DFT results

B3LYP-D4/C-PCM with 12 explicit outer waters run on [Cu(C2H4NO2)(H2O)]⁰(aq), T-shaped, singlet, ligand bound by 1 O on N and 1 carbonyl O, protonated at amide N; ligand, in any protonation state: acetohydroxamate finished: mean bond length from Cu to the ligand's O on N = 1.959 Å, mean bond length from Cu to the ligand's carbonyl O = 2.246 Å, mean bond length from Cu to water = 1.939 Å, number of hydrogen bonds donated to the outer waters = 3, number of hydrogen bonds accepted from the outer waters = 5